First-principles data

HgCdZn₂S₄ (I4̄2m, no. 121) by DFT-r2SCAN => interband spacing to the next-higher band at the electron band edge 2.55 eV, minimum energy spacing between the highest and second-highest valence bands near the band edge 0.00 eV, minimum eigenvalue of the hole effective-mass tensor 0.65 mₑ, effective hole mass m_h* along the direction of largest mass 0.80 mₑ, absolute VBM offset between spin channels 0.00 eV, splitting between the top two valence bands at the VBM 0.00 eV
CdIn₂TiO₆ (R3, no. 146) by DFT-r2SCAN => interband spacing to the next-higher band at the electron band edge 0.84 eV, minimum energy spacing between the highest and second-highest valence bands near the band edge 0.00 eV, minimum eigenvalue of the hole effective-mass tensor 3.46 mₑ, effective hole mass m_h* along the direction of largest mass 3.82 mₑ, absolute VBM offset between spin channels 0.00 eV, splitting between the top two valence bands at the VBM 0.19 eV
Cd3ZnS4 (I-42m) by DFT-r2SCAN => interband spacing to the next-higher band at the electron band edge 2.11 eV, minimum energy spacing between the highest and second-highest valence bands near the band edge 0.00 eV, minimum eigenvalue of the hole effective-mass tensor 0.83 mₑ, effective hole mass m_h* along the direction of largest mass 0.89 mₑ, absolute VBM offset between spin channels 0.00 eV, splitting between the top two valence bands at the VBM 0.00 eV
antifluorite Li2S (Fm-3m) by DFT-r2SCAN => interband spacing to the next-higher band at the electron band edge 3.84 eV, minimum energy spacing between the highest and second-highest valence bands near the band edge 0.00 eV, minimum eigenvalue of the hole effective-mass tensor 1.17 mₑ, effective hole mass m_h* along the direction of largest mass 1.17 mₑ, absolute VBM offset between spin channels 0.00 eV, splitting between the top two valence bands at the VBM 0.00 eV
Tl₂NiMnO₆ (R3, no. 146) by r2SCAN+U => interband spacing to the next-higher band at the electron band edge 1.59 eV, minimum energy spacing between the highest and second-highest valence bands near the band edge 0.00 eV, minimum eigenvalue of the hole effective-mass tensor 1.54 mₑ, effective hole mass m_h* along the direction of largest mass 1.62 mₑ, absolute VBM offset between spin channels 0.42 eV, splitting between the top two valence bands at the VBM 0.32 eV
YCl3 (R-3c) by DFT-r2SCAN => interband spacing to the next-higher band at the electron band edge 0.09 eV, minimum energy spacing between the highest and second-highest valence bands near the band edge 0.00 eV, minimum eigenvalue of the hole effective-mass tensor 3.68 mₑ, effective hole mass m_h* along the direction of largest mass 4.33 mₑ, absolute VBM offset between spin channels 0.00 eV, splitting between the top two valence bands at the VBM 0.03 eV
Cd₂Hf(CN₂)N₂ (P3̄m1, no. 164) by DFT-r2SCAN => interband spacing to the next-higher band at the electron band edge 1.99 eV, minimum energy spacing between the highest and second-highest valence bands near the band edge 0.00 eV, minimum eigenvalue of the hole effective-mass tensor 0.52 mₑ, effective hole mass m_h* along the direction of largest mass 28.52 mₑ, absolute VBM offset between spin channels 0.00 eV, splitting between the top two valence bands at the VBM 0.00 eV
MgZn₄InAlO₈ (Pm, no. 6) by DFT-r2SCAN => interband spacing to the next-higher band at the electron band edge 1.05 eV, minimum energy spacing between the highest and second-highest valence bands near the band edge 0.00 eV, minimum eigenvalue of the hole effective-mass tensor 1.30 mₑ, absolute VBM offset between spin channels 0.00 eV, splitting between the top two valence bands at the VBM 0.02 eV